First-principles data

- MnS2 (manganese disulfide), Fe substituting for Mn (Fe_Mn) in a sheet, 25% Fe doping: GGA-PBEsol work function 5.65 eV
- Hf2TiGe2 (1 0 0) surface (P4/mbm), slab thickness = 10.3 Å: DFT-LDA work function 3.67 eV
- ordered Sn0.5Ge0.5Sb2Te4, As substituting for Te (As_Te) (site 1 of 4) in a sheet, substituted fraction x = 1/16: GGA-PBEsol work function 4.90 eV
- K2VBr6 (C2/m), (001) surface, 17.8 Å film: GGA-PBEsol work function 5.42 eV
- MnFe2Ni2 (0001) surface (R-3m), slab thickness = 4.0 Å: PBEsol+SOC work function 3.91 eV
- VRh5 (0 1 0) surface (Cmmm), slab thickness = 11.2 Å: v2-sregTM work function 4.75 eV
- La2Ir2Cu (1 0 0) surface (Immm), slab thickness = 6.4 Å: HSE work function 2.86 eV
- MgAg3, (0001)-cut slab, t ≈ 7 Å, outermost Ag atoms replaced with Zn: r²SCAN work function 4.29 eV
- BaZnGa (11-20) surface (P63/mmc), slab thickness = 6.5 Å: r2SCAN+SOC work function 2.92 eV
- VMn3Te8, Ga substituting for Mn (Ga_Mn) in a sheet, substituted fraction x = 1/9: GGA-PBEsol work function 4.70 eV
- AgCu4 (0 0 1) surface (C2/m), slab thickness = 4.1 Å: rev-vdW-DF2 work function 4.61 eV
- Au2In, (101) film, about 9 Å thick, with Cu for the outermost In: HSE12 (remark: doubtful: this k-mesh is coarse for a metal) work function 4.94 eV
- ZrRh2 (Pnma), (100) surface, 5.5 Å film: r²SCAN work function 3.79 eV
- Ag2Pd3Sn (0 1 0) surface (C2/m), slab thickness = 6.2 Å: GGA-PBEsol work function 4.60 eV
- NpSe (Fm-3m), (001) surface, 11.4 Å film: r²SCAN work function 2.70 eV
- MgLa3Al (0 0 1) surface (Cmcm), slab thickness = 8.2 Å: r2SCAN+D3(BJ)+SOC work function 3.06 eV